Simulation summary

[r2SCAN ΔSCF on r2SCAN+rVV10 geometries] pristine (001) facet of m-HfO₂, O atom (bonded to H and O, and to Hf of the surface) of intact adsorbed H2O2, coverage 0.95 × 10¹⁴ cm⁻² (remark: not checked against measurements; the surface is metastable, as it has a lower form; at best metastable, as a reacted form is lower; a bond of the surface opens): O 1s initial-state CLS relative to the O bonded to H and O in the free H₂O₂ molecule = 2.55 eV